Computed values

When TiMo2Cr2 [Cmcm] is calculated with DFT-r2SCAN, the Drude plasma energy ħΩ_p is 5.19 eV, the rms band velocity at the Fermi level is 4.57 ×10⁵ m/s, the resistivity–mean free path product (ρλ) is 9.23 ×10⁻¹⁶ Ω m², the smallest intraband plasma frequency is 3.91 eV, the Drude plasma energy (maximum over directions) is 5.93 eV and the ρλ along the most favorable axis is 6.98 ×10⁻¹⁶ Ω m².
We ran DFT-r2SCAN on Ca2Ni7InP3 [I-4m2] and found that its Drude plasma energy ħΩ_p is 3.01 eV, its rms band velocity at the Fermi level is 2.99 ×10⁵ m/s, its resistivity–mean free path product (ρλ) is 17.7 ×10⁻¹⁶ Ω m², its smallest intraband plasma frequency is 1.19 eV, its Drude plasma energy (maximum over directions) is 3.59 eV and its ρλ along the most favorable axis is 12.4 ×10⁻¹⁶ Ω m².
We ran DFT-r2SCAN on TiNiZn [#189] and found that its Drude plasma energy ħΩ_p is 2.99 eV, its rms band velocity at the Fermi level is 2.50 ×10⁵ m/s, its resistivity–mean free path product (ρλ) is 15.7 ×10⁻¹⁶ Ω m², its smallest intraband plasma frequency is 2.19 eV, its Drude plasma energy (maximum over directions) is 4.15 eV and its ρλ along the most favorable axis is 9.15 ×10⁻¹⁶ Ω m².
When BaCu12Si6 [R-3m] is calculated with DFT-r2SCAN, the Drude plasma energy ħΩ_p is 3.15 eV, the rms band velocity at the Fermi level is 4.46 ×10⁵ m/s and the resistivity–mean free path product (ρλ) is 24.3 ×10⁻¹⁶ Ω m².